Simulation summary

With ωB97M-V//ωB97X-D3(BJ), we obtain for gaseous Mo(NH2O)(OH)Br2 (remark: the singlet is spin-contaminated, so the true gap may be twice this) a singlet–triplet gap (E_S − E_T) of 35.4 kJ mol⁻¹.

With r2SCAN+rVV10//rev-vdW-DF2, we obtain for the surface reaction Mo(CH2CHCH2)* + O* = Mo* + CH2CH(CH2)O* on the (110) facet of Mo (remark: this method puts whole depositions too far uphill) a reaction energy with each species adsorbed separately of 1.86 eV.

With r²SCAN, we obtain for F on O's site in amorphous In-Ga-Zn oxide (In:Ga:Zn = 1:4:1) (charge +1, as a fluoride ion, with F bonded to Ga at 1.89 Å, Ga at 2.03 Å, Ga at 2.31 Å) (remark: a learned potential made the glass) a harmonic wavenumber of the highest localised defect vibration (host immobilised) of 470 cm-1 and an AIM charge q(F) of that atom of -0.80 e.

With rev-vdW-DF2, we obtain for the reaction Mo(NH)(CO)3* → Mo(CO)3* + NH* on Mo/N-terminated β-Mo2N(001) a Mo-N bond length in the transition state (breaking bond) of 3.05 Å, a magnitude of the imaginary frequency at the transition state in the rigid-slab approximation of 243 cm-1, a net atomic Bader charges summed over the adsorbate in the transition state of -2.06 e and a ΔZPE‡ (forward) of -0.04 eV.

With detailed balance with unit sticking on optB88-vdW//rev-vdW-DF2, we obtain for Ru(0001) with adsorbed AlF3 (remark: the same calculation in rev-vdW-DF2 missed its lab check on binding energies) a log10(k_d/s⁻¹) for desorption at 200 °C of 0.2, a log10(k_d/s⁻¹) for desorption at 300 °C of 3.0 and a log10(k_d/s⁻¹) for desorption at 400 °C of 4.9.

With r²SCAN, we obtain for an O atom (bonded to 4 In; 2.89 Å from the defect) at interstitial H (charge -1; as a hydroxyl; nearest metals Ga at 2.4 Å, In at 2.6 Å, In at 2.6 Å, Ga at 2.8 Å and In at 2.9 Å) in amorphous In-Ga mixed oxide with a molar In-to-Ga ratio of 2:1 (remark: such values missed their lab check; a learned potential made the glass; metals trap two of the electrons, and in HSE06 such forms are almost never as stable as charge +1) a ¹⁷O quadrupolar coupling constant C_Q of -2.20 MHz and a quadrupolar asymmetry parameter η_Q of 0.43.

Calculations on an adlayer of Al(CH3) on Ni(111) (0.85 nm² cell) with rev-vdW-DF2 yield a work function for an areal density of 1.2 adsorbates per nm² of 4.85 eV, a mean atoms-in-molecules (Bader) net charge per adsorbate at 1.2 per square nanometre of 1.15 e, a work function for an areal density of 3.5 adsorbates per nm² of 4.48 eV, a mean atoms-in-molecules (Bader) net charge per adsorbate at 3.5 per square nanometre of 1.14 e, a work function for an areal density of 4.7 adsorbates per nm² of 4.39 eV and a mean atoms-in-molecules (Bader) net charge per adsorbate at 4.7 per square nanometre of 1.13 e.

Calculations on a substrate-free Hf0.5Zr0.5O2 film 8 cation layers thick, cut parallel to the (011) plane of the antipolar Pbca crystal (Miller indices referred to a 10.0 × 5.2 × 5.1 Å cell, alternating Hf and Zr planes, clean surface) with r2SCAN+rVV10 (remark: not checked against measurements) yield a σ_surf along the 7.29 Å cell vector (tension-positive convention) of 5.53 N/m, a surface stress component perpendicular to the 7.29 Å axis (positive in tension) of -0.68 N/m and a shear surface stress abs(f_12) (axis 1 along the 7.29 Å lattice vector) of 1.70 N/m.

With RPBE at r2SCAN's lattice, we obtain for Si on Hf's site next to Zr on Hf's site in monoclinic HfO2 (P21/c) (charge 0, C1 symmetry, local vibrational mode: the highest of 2, mainly a stretch of O-Si) (remark: its lab check passed, but had no case like this; the structure may be metastable in r2SCAN) a mode frequency (harmonic) of 915 cm-1.

Calculations on AlCl-covered Al/Sc-terminated Al3Sc(111) (slab area 1.16 × 10⁻¹⁴ cm² per cell) with RPBE//rev-vdW-DF2 (remark: not checked against measurements) yield an average E_ads at 0.9 adsorbates/nm², negative for exothermic adsorption of -1.80 eV and an average E_ads at 10.3 adsorbates/nm², negative for exothermic adsorption of -1.41 eV.

With HISS, we obtain for interstitial H in amorphous Ga-Zn-O with an Ga/Zn atomic ratio of 1/2 (structure 2, 156 atoms per cell) (remark: a learned potential made the glass; not checked against measurements) a level depth E_C − ε(+1/-1) with each charge at its own most stable site (charge -1 limited to the hydride form) of -0.38 eV and a (+1/-1) charge transition level below the conduction band minimum, between the most stable site of each charge state of -0.38 eV.

Calculations on the reaction Si* + F* + HCl(g) → SiCl* + HF(g) at a top Si atom (originally bonded to 3 O and 1 F) on α-cristobalite SiO2(101) at a surface fluorine density of 4.9 nm⁻² (periodic surface cell, 1.63 nm² in area) with r2SCAN+rVV10 (remark: not checked against measurements) yield a ΔE_rxn for the ligand-uptake step of 0.54 eV.